DFT (r2SCAN) run on FeGe₂ (iron digermanide) (P4₂/mnm, tetragonal) finished: formation enthalpy = 0.17 eV/atom
PET-OMAD-S (machine-learned potential) run on B₂LuY (P1̄, triclinic) finished: formation enthalpy = -0.38 eV/atom
PET-OMat-S (machine-learned potential) run on Al₂Ga₄InP₇ (R3m, rhombohedral) finished: formation enthalpy = -0.44 eV/atom
optB86b-vdW run on Ge₂Nb₂ScY (P4mm, tetragonal) finished: formation enthalpy = -0.67 eV/atom
TPSS run on Li₅Pt (P4/mmm, tetragonal) (remark: doubtful: it includes the strain energy of another functional's geometry) finished: formation enthalpy = -0.21 eV/atom
PET-OMat-S (machine-learned potential) run on CuIn (P6₃/mmc, hexagonal) finished: formation enthalpy = 0.05 eV/atom
MACE-MPA-0 (machine-learned potential) run on In₃Pd₃Pt₃Sc₂Zr (Imm2, orthorhombic) finished: formation enthalpy = -0.86 eV/atom
TM run on Ag₃Au₂ (Immm, orthorhombic) finished: formation enthalpy = -0.05 eV/atom
DFT-PBEsol run on Li₄PbRh₄Si₃ (I4mm, tetragonal) finished: formation enthalpy = -0.55 eV/atom
LAK run on BaRu2C2 (I4/mmm) (remark: doubtful: it includes the strain energy of another functional's geometry) finished: formation enthalpy = 0.05 eV/atom
BLYP run on Ga₃IrRh₂ (P4/mmm, tetragonal) finished: formation enthalpy = -0.41 eV/atom
DFT-PBEsol run on Sc2Co3Pt (R-3m) finished: formation enthalpy = -0.58 eV/atom